r2SCAN predicts that LiLaOTe in P4/nmm has a calculated bandgap of 2.64 eV.

r2SCAN predicts that Zr2CCl2 in P-3m1 has a solar absorptivity of a planar surface of 51 %, a plasmonic figure of merit −ε′/ε″ at 633 nm of 0.00, a reflectivity R(λ = 633 nm) of 54 % and a luminous transmittance in daylight (10 nm film) of 79 %.

PBEsol predicts that Ba$_{2}$Pt in P$\bar{3}$m1 has a phonon-limited resistivity along the most conductive direction at 300 K of 20.49 μΩ·cm, a ratio of the largest to the smallest principal resistivity of 1.49, a phonon contribution to the electrical resistivity at 77 K (Ziman formula) of 5.32 μΩ·cm, a phonon-limited temperature coefficient of resistivity α (300 K) of 0.34 % per K, an electron momentum relaxation time at 300 K (Drude model) of 31.2 fs and a plasma frequency (PBEsol) of 2.61 eV.

r2SCAN gives ThMn2Ga3 in P6/mmm a V/N of 17.7 Å³/atom.

r2SCAN gives Ti2Pd2In in P4/mbm a crystallographic density D$_{x}$ of 8.30 g/cm^3, a ΔE vs. competing phases of 8 meV per atom, a cohesive energy (E$_{coh}$) of 4.53 eV/atom and a density of states at the Fermi level of 0.79 per eV per atom.

r²SCAN, of the electrons alone, at long wavelengths predicts that YAg3(CN)6 in R-3m has a n of 1.526 and a birefringence δ of 0.251.

r2SCAN gives double perovskite Ba$_{2}$InSbO$_{6}$ an electron DOS mass of 0.21 mₑ, a m*$_{e}$ along the lightest axis of 0.22 mₑ, an effective electron mass m$_{n}$* in the direction of largest mass of 0.22 mₑ, a CB to CB+1 separation ΔE at the CBM k-point of 3.86 eV, a hole density-of-states effective mass of 6.74 mₑ and a minimum eigenvalue of the hole effective-mass tensor of 2.07 mₑ.

r2SCAN predicts that RhBe in Pm$\bar{3}$m has a logarithmic average phonon frequency ω$_{log}$ in r2SCAN of 22.5 meV, a London penetration depth λ$_{L}$ in the clean limit of 26 nm, a ξ$_{clean}$ (r²SCAN) of 4168 nm and a λ⟨ω²⟩ (r2SCAN) of 308 meV².